Q: What does r2SCAN+rVV10 give for Zr2Pt2Te3Se5 in Pm, no. 6 (uniaxially strained by -0.8% along [010])?
A: The longest Pt bond length in the first coordination shell is 2.634 Å and the mean transverse strain ε_trans is 0.258 %.

Task: estimate the DFT (r2SCAN) result for La2Pt2SiGe3 in Amm2, no. 38 (uniaxially strained by +3% along [001]).
Answer: longest Pt bond length in the first coordination shell 2.568 Å and mean transverse strain ε_trans -1.132 %

Task: estimate the DFT-PBEsol result for Mn2FePtNi8 in Cm (+0.8% biaxial strain in the (100) plane).
Answer: longest Pt bond length in the first coordination shell 2.582 Å and εzz (z normal to the (100) plane) -0.558 %

Task: estimate the DFT-PBEsol result for Fe2PtNi9 in Cmmm, no. 65 (uniaxially strained by -1.5% along [001]).
Answer: longest Pt bond length in the first coordination shell 2.568 Å and mean transverse strain ε_trans 0.588 %

Task: estimate the DFT (r2SCAN) result for TiNb5NiPt in Pmm2.
Answer: longest Pt bond length in the first coordination shell 2.881 Å

Q: What does DFT (r2SCAN) give for PtCuF4 in Immm?
A: The longest Pt bond length in the first coordination shell is 1.988 Å.

Task: estimate the DFT (r2SCAN) result for B19 VPt in Pmma, no. 51 (uniaxially strained by +2.4% along [100]).
Answer: longest Pt bond length in the first coordination shell 2.821 Å and mean transverse strain ε_trans -0.607 %

Q: What does DFT-PBEsol give for PtNi in Pmmn, no. 59 (uniaxially strained by -2% along [001])?
A: The longest Pt bond length in the first coordination shell is 2.723 Å and the mean transverse strain ε_trans is 0.724 %.

Task: estimate the DFT (r2SCAN) result for Pt2B in Pnnm, no. 58 (P = 8 GPa).
Answer: longest Pt bond length in the first coordination shell 2.150 Å and volumetric strain -3.005 %

Q: What does hybrid DFT (HSE06) give for CsRbK2Pt2Te4 in C2, no. 5 ((010)-plane biaxial strain: +0.5%)?
A: The longest Pt bond length in the first coordination shell is 2.661 Å and the εzz (z normal to the (010) plane) is -0.252 %.

Task: estimate the DFT-PBEsol result for FePt3Ni8 in P2/m, no. 10 ((100)-plane biaxial strain: +1.5%).
Answer: longest Pt bond length in the first coordination shell 2.590 Å and εzz (z normal to the (100) plane) -1.449 %

Task: estimate the DFT (r2SCAN) result for Mn3Pt7 in C2/m, no. 12 (uniaxially strained by -2% along [010]).
Answer: longest Pt bond length in the first coordination shell 2.839 Å and mean transverse strain ε_trans 0.819 %

Q: What does DFT-PBEsol give for Fe2Mn3Pt2Ni in Pmm2, no. 25?
A: The longest Pt bond length in the first coordination shell is 2.995 Å.

Task: estimate the HSE06+D3 result for Hf3PtS2Se6 in P2/m, no. 10 (uniaxially strained by +0.5% along [010]).
Answer: longest Pt bond length in the first coordination shell 2.554 Å and mean transverse strain ε_trans -0.093 %

Q: What does DFT (r2SCAN) give for Pt3Pd2In in Fddd, no. 70 ((001)-plane biaxial strain: -1%)?
A: The longest Pt bond length in the first coordination shell is 2.857 Å and the εzz (z normal to the (001) plane) is 1.184 %.

Q: What does DFT (r2SCAN) give for La2Pt3Hg3 in Amm2, no. 38 ((001)-plane biaxial strain: -0.8%)?
A: The longest Pt bond length in the first coordination shell is 3.149 Å and the εzz (z normal to the (001) plane) is 1.299 %.

Task: estimate the r2SCAN+rVV10 result for PtZrSe3Te in Pm, no. 6 (uniaxially strained by +0.75% along [001]).
Answer: longest Pt bond length in the first coordination shell 2.702 Å and mean transverse strain ε_trans -0.215 %

Task: estimate the r2SCAN+rVV10 result for C10H14O4Pt in P-1, no. 2 ((001)-plane biaxial strain: +0.5%).
Answer: longest Pt bond length in the first coordination shell 1.987 Å and εzz (z normal to the (001) plane) -0.329 %

Q: What does DFT-PBEsol give for Fe5Co5PtNi in Imm2, no. 44 ((001)-plane biaxial strain: +0.5%)?
A: The longest Pt bond length in the first coordination shell is 2.975 Å and the εzz (z normal to the (001) plane) is -0.822 %.

Q: What does DFT (r2SCAN) give for CrPt in Pmma, no. 51?
A: The longest Pt bond length in the first coordination shell is 2.797 Å.

Task: estimate the DFT (r2SCAN) result for α-NbPt3 ((001)-plane biaxial strain: -1%).
Answer: longest Pt bond length in the first coordination shell 2.858 Å and εzz (z normal to the (001) plane) 0.937 %

Q: What does DFT (r2SCAN) give for Pt3Ni3Ge4 in Cm, no. 8 (P = 5 GPa)?
A: The longest Pt bond length in the first coordination shell is 2.848 Å and the volumetric strain is -2.817 %.

Task: estimate the r2SCAN+D3(BJ) result for HfTa2Pt2S10 in C2/m, no. 12 ((001)-plane biaxial strain: +4.5%).
Answer: longest Pt bond length in the first coordination shell 2.410 Å and εzz (z normal to the (001) plane) -4.682 %

Task: estimate the DFT (r2SCAN) result for Ti2W2Co2NiPt in Cmmm, no. 65 ((001)-plane biaxial strain: -1%).
Answer: longest Pt bond length in the first coordination shell 2.802 Å and εzz (z normal to the (001) plane) 1.270 %

Q: What does r2SCAN+D3(BJ) give for PtS2Cl6 in P-1, no. 2?
A: The longest Pt bond length in the first coordination shell is 2.311 Å.

Task: estimate the DFT (r2SCAN) result for Zr3Pt2Si4 in C2/m, no. 12 ((010)-plane biaxial strain: +0.75%).
Answer: longest Pt bond length in the first coordination shell 2.612 Å and εzz (z normal to the (010) plane) -0.752 %

Task: estimate the DFT-PBEsol result for CoPt3Ni4 in Imm2, no. 44.
Answer: longest Pt bond length in the first coordination shell 2.689 Å

Task: estimate the hybrid DFT (HSE06) result for Ca2PtO4 in Cmmm (at 12 GPa).
Answer: longest Pt bond length in the first coordination shell 2.031 Å and volumetric strain -8.973 %

Q: What does DFT (r2SCAN) give for IrPt5 in C2/m, no. 12 (P = 4 GPa)?
A: The longest Pt bond length in the first coordination shell is 2.813 Å and the volumetric strain is -1.339 %.

Q: What does DFT (r2SCAN) give for Ti3Pt3Ge2Si in Imm2, no. 44 ((001)-plane biaxial strain: +0.8%)?
A: The longest Pt bond length in the first coordination shell is 2.619 Å and the εzz (z normal to the (001) plane) is -0.937 %.

Q: What does DFT-PBEsol give for Fe2Pt2Ni3 in Cmmm, no. 65 (uniaxially strained by -0.5% along [100])?
A: The longest Pt bond length in the first coordination shell is 2.777 Å and the mean transverse strain ε_trans is 0.167 %.

Task: estimate the DFT (r2SCAN) result for W6CoPtNi4 in Amm2, no. 38.
Answer: longest Pt bond length in the first coordination shell 2.779 Å